Simulation summary

lithium alanate (LiAlH$_4$) (Pban, No. 50) / DFT-r2SCAN (remark: the crystal is unstable) / mean energy to give off all its H2 0.34 eV per molecule